formula & space group & system & functional & remark & result \\
\hline
diamond cubic Si & Fd-3m & Se on Si's site next to a vacancy of Si, net spin 1 μB at charge +1 and 2 μB at charge 0 & r2SCAN meta-GGA & the spin is unsure; such values missed their lab check & emission width at 0 K (electron capture at charge +1) 0.12 eV \\
m-HfO2 & - & Sn substituting for Hf, M_tot = 0 μ_B at q = 0, M_tot = 1 μ_B at q = -1 & HSE06 hybrid DFT & one charge is never the lowest (negative U); the host also self-traps holes; such values missed their lab check & emission width at 0 K (hole capture at charge -1) 0.63 eV \\
4H-SiC & - & Co substituting for Si, h configuration on the Si sublattice, M(q = -1) = 4 μ_B, M(q = -2) = 3 μ_B & HISS & the spin is unsure; such values missed their lab check & emission width at 0 K (electron capture at charge -1) 0.39 eV; emission width at 0 K (hole capture at charge -2) 0.39 eV \\
β-Si3N4 & P63/m & Pt on Si's site, net spin 0 μB at charge 0 and 1 μB at charge -1 & DD-r²SCAN & a lower electronic state was found; such values missed their lab check & emission width at 0 K (electron capture at charge 0) 0.44 eV; emission width at 0 K (hole capture at charge -1) 0.45 eV \\
α-quartz SiO2 & - & P substituting for Si, net spin moment: 1 μB for charge 0, 0 μB for charge -1, metastable defect configuration for charge -1 & DD-r²SCAN & one charge is never the lowest (negative U); such values missed their lab check & emission width at 0 K (hole capture at charge -1) 0.79 eV \\
GaN & - & complex formed by F substituting for N and a Ga vacancy, M_tot = 1 μ_B at q = +2, M_tot = 2 μ_B at q = +1 & DD-r²SCAN & the spin is unsure; may be a broken-symmetry spin state; such values missed their lab check & emission width at 0 K (electron capture at charge +2) 0.32 eV \\